At the vdW-DF3-opt2 level, the (1 0 0) face of Ca₂NbN₃ in C2/c, monoclinic (9.2 Å slab) shows an ionization energy of 4.75 eV.
According to PBEsol, the (0 1 0) face of LuYO₄ in Cm, monoclinic (3.6 Å slab) has an ionization energy of 4.75 eV.
According to HSE06, the (1 0 0) face of Li₄OBr₂ in I4/mmm, tetragonal (5.8 Å slab) has an ionization energy of 6.52 eV.
At the HSE06 level, the (11-20) face of SrRuAlO₆ in P312, trigonal (5.0 Å slab) shows an ionization energy of 6.99 eV.
According to HISS, In substituting for Ga in a sheet of GaBNP (1 in 8) has an ionization energy of 6.19 eV.
At the r²SCAN+D3(BJ) level, the (0001) face of cadmium oxide in P6₃/m, hexagonal (7.4 Å slab) shows an ionization energy of 5.89 eV.
According to HISS, the (110) surface of MgSO4 in I41/amd (11.6 Å film) has an ionization energy of 10.05 eV.
At the HSE06 level, the (110) surface of GdCrO4 in I41/amd (5.1 Å film) shows an ionization energy of 6.75 eV.
At the r2SCAN level, the (1 0 0) face of YScIn₂N₄ in I-4m2, tetragonal (11.8 Å slab) shows an ionization energy of 4.02 eV.
According to MGGAC, the (0 1 0) face of ordered AgCl₀.₅Br₀.₅ in Fmm2, orthorhombic (17.7 Å slab) has an ionization energy of 6.54 eV.
At the PBEsol level, the (0 1 0) face of magnesium sesquicarbide in C2/m, monoclinic (7.0 Å slab) shows an ionization energy of 4.17 eV.
At the r2SCAN level, the (100) surface of BaAgSF in P4/nmm (8.4 Å film) shows an ionization energy of 4.04 eV.